Simulation summary

- ReWS2Se2 (space group P3m1): TPSS N(E) within ~0.2 eV of EF 0.485 states/eV per atom
- Mo, under biaxial strain of +2.4% in the (001) plane: PBE N(E) within ~0.2 eV of EF 0.653 states/eV per atom, mean Fermi speed 7.470 10⁵ m/s, energy relative to the unstrained structure 27.88 meV/atom, average in-plane stress (σxx + σyy)/2 (tensile > 0) 11.41 GPa
- In2Sr (space group P63/mmc), +1% uniaxial deformation along [1-100]: PW91 N(E) within ~0.2 eV of EF 0.175 states/eV per atom
- Sn2AgAuLi2 (space group P-6m2), under biaxial strain of +1% in the (0001) plane: PBE N(E) within ~0.2 eV of EF 0.263 states/eV per atom
- face-centered cubic Ac: rSCAN N(E) within ~0.2 eV of EF 1.879 states/eV per atom
- V2Se5 (space group I4/mmm): revPBE N(E) within ~0.2 eV of EF 0.754 states/eV per atom
- FeMgO2 (space group R-3m), under biaxial strain of +0.8% in the (0001) plane: PBE N(E) within ~0.2 eV of EF 0.446 states/eV per atom, mean Fermi speed 2.045 10⁵ m/s, spin polarization near EF -100 %, maximum local spin moment 3.555 μB
- LiTi3Se6 (space group P-3m1), -1.2% biaxial strain in the (0001) plane: SCAN N(E) within ~0.2 eV of EF 0.369 states/eV per atom
- ordered ZnS0.5Se0.5 (space group Amm2): rev-vdW-DF2 N(E) within ~0.2 eV of EF 0.159 states/eV per atom, mean Fermi speed 3.306 10⁵ m/s
- PdSi (space group P213), on the lattice of CoSi: r2SCAN+rVV10 N(E) within ~0.2 eV of EF 0.284 states/eV per atom
- ordered NbS1.5Se0.5, freestanding sheet: PBEsol+SOC N(E) within ~0.2 eV of EF 0.788 states/eV per atom
- Cr3Hf2CN4 (space group R-3m), constrained to the Hf2Ti3CN4 lattice: rSCAN N(E) within ~0.2 eV of EF 0.206 states/eV per atom, spin polarization near EF 25.75 %, maximum local spin moment 2.922 μB
- ordered Ta0.25Nb0.75P (space group Pmm2), +2.4% (010) biaxial strain, out-of-plane dimension fixed: r²SCAN (remark: doubtful: the k-mesh, or the interpolation on it, may be too coarse) N(E) within ~0.2 eV of EF 0.124 states/eV per atom
- AlCuAg2 (space group P4/mmm): PBE N(E) within ~0.2 eV of EF 0.285 states/eV per atom, mean Fermi speed 11.00 10⁵ m/s
- Co2VSi (space group Fm-3m): LDA N(E) within ~0.2 eV of EF 1.269 states/eV per atom, mean Fermi speed 1.718 10⁵ m/s, spin polarization near EF -12.53 %, maximum local spin moment 0.802 μB
- Pd3PtGe4 (space group Pm), under biaxial strain of -2% in the (001) plane: MS2 N(E) within ~0.2 eV of EF 0.300 states/eV per atom
- SnGe (space group F-43m): PBE (remark: doubtful) N(E) within ~0.2 eV of EF 0.050 states/eV per atom
- TiIrPd2Si4 (space group Pm): LDA N(E) within ~0.2 eV of EF 0.288 states/eV per atom
- Ti5CN4 (space group Immm): LDA N(E) within ~0.2 eV of EF 0.379 states/eV per atom
- C40 TaSi2: RPBE N(E) within ~0.2 eV of EF 0.366 states/eV per atom
- Al2PBr (space group R-3m), under 2 GPa: LDA N(E) within ~0.2 eV of EF 0.432 states/eV per atom
- Pd2BaAs2 (space group P4/mmm): LDA N(E) within ~0.2 eV of EF 0.435 states/eV per atom
- WNbCN (space group Pmm2): r²SCAN N(E) within ~0.2 eV of EF 0.101 states/eV per atom
- MoWCSi (space group P3m1), under biaxial strain of +1% in the (0001) plane: PBE N(E) within ~0.2 eV of EF 0.345 states/eV per atom, mean Fermi speed 4.250 10⁵ m/s, energy relative to the unstrained structure 3.638 meV/atom, average in-plane stress (σxx + σyy)/2 (tensile > 0) 4.463 GPa